DFT results

Q: What does DFT (PBEsol) give for Ga_Cd in CdPtF₆ (R3̄) (1/4 substitution) (remark: doubtful: it includes the strain energy of another functional's geometry)?
A: The ΔE_sub is -0.41 eV.

Q: What does DFT (PBEsol) give for vanadium incorporated on the Mo sublattice (site 2 of 2) in δ-MoN (P6₃mc) (1/16 substitution)?
A: The ΔE_sub is -1.24 eV.

Q: What does DFT (PBEsol) give for Ba_Sr in cubic SrTiO₃ (1/8 substitution) (remark: doubtful)?
A: The ΔE_sub is 0.32 eV.

Task: estimate the DFT (PBEsol) result for Cl substituting for S (site 4 of 4) in Sb4AsPS4 (Cm) (1 in 12) (remark: doubtful).
Answer: ΔE_sub -0.40 eV

Q: What does PBE+D3(BJ) give for O_N (next to 1 Ge and 2 Si) in ordered Ge₀.₅Si₂.₅N₄ (I4̄) (1/16 substitution) (remark: doubtful: it includes the strain energy of another functional's geometry)?
A: The ΔE_sub is -0.15 eV.

Task: estimate the PW91 result for Cd_Al in Ga₃AlAs₃Sb (Pm) (1/4 substitution) (remark: doubtful: it includes the strain energy of another functional's geometry).
Answer: ΔE_sub 1.06 eV

Task: estimate the DFT (r2SCAN) result for Cl_P in NbAsP (C2/m) (1/12 substitution) (remark: doubtful: it includes the strain energy of another functional's geometry).
Answer: ΔE_sub 0.50 eV

Q: What does DFT (PBE) give for Co_Cu in CuGaTe₂ (R3̄m) (1/7 substitution)?
A: The ΔE_sub is -0.10 eV.

Task: estimate the PBE+D3(BJ) result for Sb_S (next to 3 Cr) in WCrS₂Se₂ (P3m1) (biaxial ε_∥ = -2% on (0001), doping level 1/8).
Answer: ΔE_sub 1.95 eV

Q: What does r2SCAN+D3(BJ) give for As_Se (site 3 of 4) in TaNbW₂Se₈ (Pmm2) (1/16 substitution)?
A: The ΔE_sub is 1.78 eV.

Task: estimate the DFT (PBE) result for S_C in Mo₃CP₂ (R32) (1/4 substitution) (remark: doubtful: it includes the strain energy of another functional's geometry).
Answer: ΔE_sub -1.47 eV

Q: What does rev-vdW-DF2 give for Sb_S (next to 3 Ge) in ordered Sn₀.₅Ge₀.₅S₂ (P3̄m1) (1/16 substitution)?
A: The ΔE_sub is 1.45 eV.